At the B3LYP-D4/C-PCM level, Ge-O bond cleavage of Ge(OH)F$_2$-OSiH$_3$ (model of SiGe oxide) by H$_2$O$_2$ in water, O-O bond of the H$_2$O$_2$ preserved (associative pathway, 3 additional explicit waters, etchant concentration 1 mol/L) (remark: this method missed its lab check; another of the molecules may react from a side branch more easily) shows a Gibbs energy rise at 25 °C (between the two points that set ωB97M-V's barrier) of 36.6 kJ/mol. At the B3LYP-D4/C-PCM level, Si(OH)$_3$–CH$_3$ + HF (aqueous Si–C cleavage, low-k organosilicate cluster model) (associative pathway, 2 additional explicit waters, etchant concentration 1 mol/L) (remark: this method missed its lab check) shows a Gibbs energy rise at 25 °C (between the two points that set ωB97M-V's barrier) of 191.7 kJ/mol. According to B3LYP-D4/C-PCM, the aqueous cleavage of the Si-O bond of SiH2(SiH3)-OH (a cluster model of silicon) by OH⁻ (3 further explicit waters, etchant at 1 mol/L, associative path) (remark: this method missed its lab check) has a Gibbs energy rise at 25 °C (between the two points that set ωB97M-V's barrier) of 58.7 kJ/mol. According to B3LYP-D4/C-PCM, the rupture of the Si–Si bond in Si(SiH$_3$)$_2$F-SiH$_3$ (a cluster representing silicon) by hydrolysis in aqueous medium with H$_3$PO$_4$ as promoter (associative pathway, 3 additional explicit waters, etchant concentration 1 mol/L) (remark: this method missed its lab check) has a Gibbs energy rise at 25 °C (between the two points that set ωB97M-V's barrier) of 127.1 kJ/mol.